Computed values

At the optB86b-vdW level, Cs2Te in Fm-3m, #225 shows a total magnetic moment per atom of 0.00 Bohr magnetons per atom.
At the r²SCAN level, V5B2Te in I4/mcm shows a total magnetic moment per atom of 0.00 Bohr magnetons per atom.
At the GGA-PBE level, Sc2Ta3C5 in R-3m, #166 shows a total magnetic moment per atom of 0.00 Bohr magnetons per atom.
According to GGA-PBE, Sc2Zr2NbGa3 in I4/m, #87 has a total magnetic moment per atom of 0.00 Bohr magnetons per atom.
At the GGA-PBE level, Li2MgAl in F-43m, #216 shows a total magnetic moment per atom of 0.00 Bohr magnetons per atom.
According to HSE, pyrite-type MgO2 has a total magnetic moment per atom of 0.00 Bohr magnetons per atom.
At the GGA-PBE level, Y2ScB6 in P6/mmm shows a total magnetic moment per atom of 0.00 Bohr magnetons per atom.
At the r2SCAN+rVV10 level, B2 LaTe shows a total magnetic moment per atom of 0.38 Bohr magnetons per atom.
At the r²SCAN level, Yb2U3O2N3 in I4/mmm shows a total magnetic moment per atom of 0.00 Bohr magnetons per atom.
According to r²SCAN, Ag2Se in C2/c has a total magnetic moment per atom of 0.00 Bohr magnetons per atom.
According to r²SCAN, Li2AuBi in F-43m, #216 has a total magnetic moment per atom of 0.00 Bohr magnetons per atom.
According to r²SCAN, Al(OH)3 in R3c, #161 has a total magnetic moment per atom of 0.00 Bohr magnetons per atom.
According to r2SCAN+rVV10, ThP2O7 in C2/c, #15 has a total magnetic moment per atom of 0.00 Bohr magnetons per atom.
According to r²SCAN, SrNiSi in P213, #198 has a total magnetic moment per atom of 0.00 Bohr magnetons per atom.
At the GGA-PBE level, Li4BO2I3 in Cm, #8 shows a total magnetic moment per atom of 0.00 Bohr magnetons per atom.
According to r2SCAN0, BOF in P41 has a total magnetic moment per atom of 0.00 Bohr magnetons per atom.